Calculated properties

surface-fluorinated monoclinic ZrO2(-111) (F coverage: 18.0 atoms/nm²), reaction Zr(acac)3* + F* → Zr vacancy + ZrF(acac)3(g) at a top Zr atom (originally bonded to already come out onto the surface, 6.4 Å from its site, and has 6 F), restructured surface, 1.33 nm² supercell by ωB97M-V//r²SCAN+rVV10 (remark: not checked against measurements; includes a rearrangement of the surface; the surface has many rebuilt forms, and lower ones may exist; the surface is metastable, as it has a lower form) => desorption energy (E_des) of the etch product 4.11 eV
α-AlF3(11-20), reaction AlCl3* → Al vacancy + AlCl3(g) at a top Al atom (originally bonded to 5 F), periodic surface cell, 1.39 nm² in area by RPBE//r²SCAN+rVV10 (remark: not checked against measurements; a state may be metastable) => desorption energy (E_des) of the etch product 0.39 eV